First-principles data

CuGaPCl (I212121), -0.5% equibiaxial strain in (001); PET-OMAD-S (machine-learned potential); total energy per atom referenced to zero strain 0.288 meV/atom; mean biaxial stress (tension positive) -0.444 GPa
Zr6Au2Cu (C2/m), applied [010]–[100] shear of +1.2%; EAM (force field) (remark: doubtful: it relaxed to a cell whose proportions differ from the given one's by over 8%); total energy per atom referenced to zero strain 0.092 meV/atom; τ 0.116 GPa
Cd4SSe2Te (P3m1), +0.5% equibiaxial strain in (0001); PET-OMat-S (machine-learned potential); total energy per atom referenced to zero strain 0.399 meV/atom; mean biaxial stress (tension positive) 0.391 GPa
NbSiC2 (P3m1), ε = +2% along [11-20], all other strain components zero; PET-OMAD-S (machine-learned potential); total energy per atom referenced to zero strain 5.003 meV/atom; uniaxial stress (tension positive) 6.407 GPa
NbP (I41md), +1.6% uniaxial strain along [110], other dimensions held; DFT (PBEsol); total energy per atom referenced to zero strain 5.189 meV/atom; uniaxial stress (tension positive) 6.925 GPa
ordered In0.75Ga0.25As (R3m), ε = +3.6% along [0001], all other strain components zero; rev-vdW-DF2; total energy per atom referenced to zero strain 10.70 meV/atom; uniaxial stress (tension positive) 3.298 GPa
rutile VO2, +2.4% equibiaxial strain in (001); SevenNet-0 (machine-learned potential); total energy per atom referenced to zero strain 4.730 meV/atom; mean biaxial stress (tension positive) 2.655 GPa
MgCdSSe (R3m), uniaxial strain ∥ [0001]: -1.2%; PET-OMat-S (machine-learned potential); total energy per atom referenced to zero strain 0.677 meV/atom; uniaxial stress (tension positive) -0.700 GPa
Cd5Hg3S7Se (R3m), uniaxial strain ∥ [0001]: +3%; DFT-LDA; total energy per atom referenced to zero strain 4.440 meV/atom; uniaxial stress (tension positive) 1.977 GPa
1T-PtTe2, -0.5% equibiaxial strain in (10-10); MACE-MPA-0 (machine-learned potential); total energy per atom referenced to zero strain 0.359 meV/atom; mean biaxial stress (tension positive) -0.448 GPa
BiSb3Se6 (R3m), applied [1-100]–[0001] shear of +0.75%; PBE+D3; total energy per atom referenced to zero strain 0.101 meV/atom; τ 0.158 GPa
LiMnAs (P4/nmm), +2% uniaxial strain along [110], other dimensions held; PET-OMat-S (machine-learned potential); total energy per atom referenced to zero strain 2.790 meV/atom; uniaxial stress (tension positive) 2.878 GPa
Fe4PtNi3 (Cmmm), +1% uniaxial strain along [010]; MACE-MPA-0 (machine-learned potential); total energy per atom referenced to zero strain 0.677 meV/atom; uniaxial stress (tension positive) 1.797 GPa
CaF2-type CoSi2, +3% equibiaxial strain in (001); GFN1-xTB (tight binding); total energy per atom referenced to zero strain 12.70 meV/atom; mean biaxial stress (tension positive) 4.896 GPa
SnSi2 (P3m1), -3.6% biaxial strain in the (0001) plane; DFT (PBE) (remark: doubtful); total energy per atom referenced to zero strain 29.35 meV/atom
WP (P-6m2), uniaxial strain ∥ [11-20]: +2%; SevenNet-l3i5 (machine-learned potential); total energy per atom referenced to zero strain 2.629 meV/atom; uniaxial stress (tension positive) 2.924 GPa
wurtzite MgO (P63mc), applied [1-100]–[0001] shear of +1.8%; SevenNet-0 (machine-learned potential); total energy per atom referenced to zero strain 0.611 meV/atom; τ 0.887 GPa
PbFCl-type ZrOS, +1% equibiaxial strain in (001); SevenNet-l3i5 (machine-learned potential); total energy per atom referenced to zero strain 2.326 meV/atom; mean biaxial stress (tension positive) 2.649 GPa
CdZnSe2 (Cm), -0.8% biaxial strain in the (001) plane; PET-OMat-S (machine-learned potential); total energy per atom referenced to zero strain 0.772 meV/atom; mean biaxial stress (tension positive) -0.584 GPa
W3Mn3Pt2 (P-6m2), +3% biaxial strain parallel to (11-20), zero out-of-plane strain; PET-OMat-S (machine-learned potential); total energy per atom referenced to zero strain 23.19 meV/atom; mean biaxial stress (tension positive) 5.984 GPa
Ba2ZrSi2O8 (P4bm), +3% biaxial strain parallel to (001), zero out-of-plane strain; DFT (PBE); total energy per atom referenced to zero strain 20.08 meV/atom; mean biaxial stress (tension positive) 6.567 GPa
ordered Sn0.25Ge0.75O2 (P2), ε = +2% along [001], all other strain components zero; PET-OMat-S (machine-learned potential); total energy per atom referenced to zero strain 4.440 meV/atom; uniaxial stress (tension positive) 6.844 GPa
cubic ScN, +1.5% equibiaxial strain in (001); DFT (PBEsol); total energy per atom referenced to zero strain 6.845 meV/atom; mean biaxial stress (tension positive) 6.544 GPa
Ba2FeNbO6 (P4/mmm), -0.75% equibiaxial strain in (001); MACE-MPA-0 (machine-learned potential); total energy per atom referenced to zero strain 1.277 meV/atom; mean biaxial stress (tension positive) -1.981 GPa